| formula | symmetry | case | functional | result |
|---|---|---|---|---|
| PtCoGe | - | slab model of the (010) surface, slab thickness of about 9 Å, indexed in the ordered cell, Co atoms nearest the surface replaced with Ir | r2SCAN | average DOS within approximately ±0.2 eV of the Fermi level 0.625 states/eV per atom |
| SnGe$_{14}$C | No. 156 | neutral carbon vacancy defect ($\mathrm{v_{C}}$), pure-element reservoirs, 64-atom supercell | PET-MAD-S 1.6 (machine-learned potential) | formation enthalpy -2.27 eV |
| Y$_{6}$N$_{5}$F | No. 12 | (010) slab, thickness t = 10.3 Å | AM05 | average DOS within approximately ±0.2 eV of the Fermi level 0.230 states/eV per atom |
| RuCoPbO$_{6}$ | No. 149 | - | PBEsol | elastic tensor component C$_{13}$ 49.36 GPa; elastic tensor component C$_{33}$ 79.02 GPa; elastic tensor component C$_{44}$ 49.07 GPa; largest atomic spin magnetic moment 0.542 μ_B; Hill-averaged Poisson ratio 0.260; aggregate compressional wave velocity V$_{P}$ 4.743 km s⁻¹ |